DFT results

With DFT (PBEsol), we obtain for PbRuO<sub>3</sub>Se (Amm2, orthorhombic) a formation energy of -0.67 eV/atom. Calculations on RbMgInP2 (P-4m2) with DFT (PBE) yield a formation energy of -0.46 eV/atom. Calculations on iron palladium (FePd) (R-3m, rhombohedral) with MACE-MPA-0 (machine-learned potential) yield a formation energy of 0.01 eV/atom. With PET-OMat-S+D3(BJ) (machine-learned potential), we obtain for In<sub>4</sub>GaAs<sub>2</sub>Sb<sub>3</sub> (Cm, monoclinic) a formation energy of -0.09 eV/atom. With DFT (PBEsol), we obtain for CdZnAsCl (R3m, rhombohedral) a formation energy of -0.39 eV/atom. With PET-OMat-S (machine-learned potential), we obtain for Zn2Be2SeSTe2 (No. 156) a formation energy of -0.47 eV/atom. With PET-MAD-S 1.6 (machine-learned potential), we obtain for TaNbC2 (C2/m) (C2/m order) a formation energy of -0.72 eV/atom. Calculations on HfZrVN3 (Imm2) with SevenNet-l3i5 (machine-learned potential) yield a formation energy of -1.47 eV/atom. With DFT (PBE), we obtain for RuNiSi (F-43m) a formation energy of 0.07 eV/atom. Calculations on PbSnSSe (R3m, rhombohedral) with DFT (PBEsol) yield a formation energy of -0.50 eV/atom. Calculations on LiAgF<sub>2</sub> (I4<sub>1</sub>/amd, tetragonal) with PET-MAD-S 1.6 (machine-learned potential) yield a formation energy of -2.08 eV/atom. With r2SCAN meta-GGA, we obtain for W<sub>2</sub>MoGeSi<sub>5</sub> (Cm, monoclinic) (remark: doubtful: it includes the strain energy of another functional's geometry) a formation energy of -0.28 eV/atom. With PW91, we obtain for ScHfCu2 (Pm) (remark: doubtful: it includes the strain energy of another functional's geometry) a formation energy of -0.17 eV/atom. With DFT (PBE), we obtain for Pr<sub>3</sub>Co<sub>3</sub>Ga (Cmcm, orthorhombic) a formation energy of -0.19 eV/atom. Calculations on Li<sub>3</sub>ScAs<sub>2</sub>Mo<sub>2</sub>O<sub>14</sub> (P-1, triclinic) with DFT-LDA (remark: doubtful: it includes the strain energy of another functional's geometry) yield a formation energy of -2.26 eV/atom. With PBE+D3, we obtain for In<sub>2</sub>Al<sub>5</sub>As<sub>7</sub> (I-4m2, tetragonal) (remark: doubtful: it includes the strain energy of another functional's geometry) a formation energy of -0.40 eV/atom.